InGaZnO4 with an amorphous structure, O atom (bonded to 4 Zn at 1.96 to 2.00 Å), pristine structure from quench run 8 by LAK on r2SCAN geometries (remark: such values missed their lab check; a learned potential made the glass) -> oxygen-17 quadrupolar coupling C_Q 1.40 MHz